Simulation summary

formula & symmetry & case & method & remark & calculated electronic band gap [eV] & measured \\
\hline
Rb₂K₂ZnP₂ & R3̄m, #166 & - & WC & - & 0.91 & - \\
γ-magnesium hydride & - & -0.8% axial strain in the [010] direction & PBE0 & - & 5.43 & - \\
GeSb2Te4 & R3m & +1.5% shear strain between [1-100] and [0001] & DFT (LDA) & - & 0.18 & - \\
VFeCoGa & F-43m & +1.6% uniaxial strain along [001] & PBEsol+DMFT & - & 0.00 & - \\
Hf3ZrN4O2 & Amm2 & - & N12-SX & - & 3.02 & - \\
Ca4Bi2O & I4/mmm & - & vdW-DF & - & 0.95 & - \\
SrHg4Ge3 & P4/mmm & - & DFT (PBEsol) & - & 0.00 & - \\
BaSrCa₂P₂O & I4mm, #107 & - & hybrid DFT (HSE06) & - & 1.53 & - \\
Hf₃Si₂N & P3̄m1, #164 & - & PBEsol+D3(BJ)-ATM & - & 0.00 & - \\
Cu₂CdSnS₂Se₂ & Fmm2, #42 & - & rMS-RPBEl & doubtful: the gap is so narrow that the bands may be crossed or inverted & 0.11 & - \\
C₂H₇N₃O₂ & P1̄, #2 & at a pressure of 3 GPa & HISS & - & 5.49 & - \\
CuNbO3 & P21/c & -2% biaxial strain in the (001) plane & DFT (PBEsol) & - & 0.66 & unstrained CuNbO3 (phase not stated): band gap 2.0 eV (approximate) \\
CdMgS₂ & I4̄2d, #122 & lattice parameters set to PbMgS₂ values & DFT (LDA) & - & 1.25 & - \\
HfNb₃O₈ & R3̄m, #166 & +2% biaxial strain in (0001), no Poisson relaxation & DFT (PBEsol) & - & 0.00 & - \\
Ti₄IrNi₃ & R3̄m, #166 & +1.6% biaxial strain in (0001), no Poisson relaxation & hybrid DFT (HSE06) & - & 0.00 & - \\
In₂Ga₃As₂Sb₃ & R3m, #160 & biaxially strained by +0.8% in the (0001) plane & hybrid DFT (HSE06) & - & 0.00 & - \\